According to AK13, Ca4BiTe2Cl in I4/mmm has an electron effective mass m* of 0.52 m₀.

According to PBEsol, KSr2Nb3O10 in P4/mmm, #123 has an electron effective mass m* of 0.40 m₀.

At the PBEsol+D3 level, RbMgBi in P4/nmm, #129 shows an electron effective mass m* of 0.06 m₀.

At the PBEsol level, Cu2Al2SSe3 in C2, #5 shows an electron effective mass m* of 0.14 m₀.

At the r2SCAN level, SiGe13 in I-4m2, #119 shows an electron effective mass m* of 0.13 m₀.

According to HSE06, AgZnSbO4 in I-4, #82 has an electron effective mass m* of 0.35 m₀.

According to TASK, Ag2GaAlO4 in P-3m1, #164 has an electron effective mass m* of 0.46 m₀.

At the optB86b-vdW level, Sr2Ca3Bi2O2 in P-4m2, #115 shows an electron effective mass m* of 0.16 m₀.

According to PBEsol, NaInW2O8 in P-3m1 (remark: doubtful) has an electron effective mass m* of 1.10 m₀.

According to PBEsol, Al3As2Sb in I-4m2, #119 (remark: doubtful) has an electron effective mass m* of 0.33 m₀.

According to r2SCAN, B3Al2As4Sb in R3m, #160 has an electron effective mass m* of 0.23 m₀.

According to r2SCAN, ordered Mg0.5Hg0.5O in C2/c, #15 has an electron effective mass m* of 0.49 m₀.

According to SCAN, Ga2Al2N3P in Cmm2, #35 has an electron effective mass m* of 0.25 m₀.

According to LDA, Rb2InGaS4 in P2/m, #10 has an electron effective mass m* of 0.21 m₀.

At the r2SCAN level, ordered AlAs0.25Sb0.75 in Amm2, #38 shows an electron effective mass m* of 0.16 m₀.

At the r2SCAN level, BaSnSb2O8 in P-3m1, #164 shows an electron effective mass m* of 0.37 m₀.

At the r2SCAN+D3(BJ)-ATM level, AgGaSO5 in C2/c, #15 shows an electron effective mass m* of 0.41 m₀.

At the PBEsol level, Ti2Ge3C5 in P3m1, #156 (remark: doubtful) shows an electron effective mass m* of 1.08 m₀.

At the LDA level, KHCl2 in R-3m shows an electron effective mass m* of 0.49 m₀.

According to GLLB-SC, ordered Mg0.25Cd0.75As2 in C222, #21 has an electron effective mass m* of 0.24 m₀.

According to r2SCAN+D3(BJ)+SOC, InGaTeS2 in Cmc2_1, #36 has an electron effective mass m* of 0.21 m₀.

According to r2SCAN, LiMgHgSb in F-43m, #216 has an electron effective mass m* of 0.16 m₀.

According to LDA, Mg3Cd2HgTe6 in P3m1, #156 has an electron effective mass m* of 0.08 m₀.

At the mTASK level, lithium hexafluoroantimonate (LiSbF6) in Fm-3m, #225 shows an electron effective mass m* of 1.98 m₀.